DFT results

Formula	Symmetry	Functional	Color coordinate L*	Redness (a*)	b* (CIELAB color)	Metric chroma C*ab
ScIrZn2	Pmmn	r2SCAN	77	-3	-2	3
W3CrB3	Cmcm	r2SCAN	78	3	4	5
Rh4PdZn5	P4/mmm	r2SCAN	77	-1	-1	1
HfNbIr2	P4/mmm	r2SCAN	77	-2	-4	5
Zr4AlPN2	P-6m2	r2SCAN	78	1	-4	4
GeS	Pmma	r²SCAN+rVV10	52	3	-1	3
Sr2Cu4AlSi3	P-4m2	r2SCAN	76	0.00	14	14
Zr3RhPdAuZn3	P-6	r2SCAN	81	-4	4	5
Sr2In2Sn	C2/m	r2SCAN	76	1	1	2
uranium beryllide (UBe13)	Fm-3c	r2SCAN	74	1	0.00	1
Hf2TiC2	C2/m	r2SCAN	70	1	0.00	1
La2MgZrO	P4/mmm	r2SCAN	82	-4	2	5
CuPdTe2	C2/m	r2SCAN	80	-2	17	17
Pd4PtAu4	I4/mmm	r2SCAN	83	1	6	6
Ba3Zn2Ga3	Cmcm	r2SCAN	75	3	-4	5
SrRh6SiP3	P-6m2	r2SCAN	77	2	-2	2
Au2In3Ga9	Immm	r2SCAN	92	0.00	0.00	0.00
HfTiCoNi	F-43m	r2SCAN	73	0.00	1	1
Sr2Pt4Ga3P	P-4m2	r2SCAN	82	1	8	8
TiRhIrPt	Pmmm	r2SCAN	84	2	-3	3
Sr3Zn2In2Ge4	P-3m1	r2SCAN	77	3	-2	3
MgNiPtIn	F-43m	r2SCAN	78	-3	1	3
La3Mg3Pt2Au	P-62m	r2SCAN	82	-3	13	14
Ni5Rh2Cu	I4/mmm	r2SCAN	87	2	1	2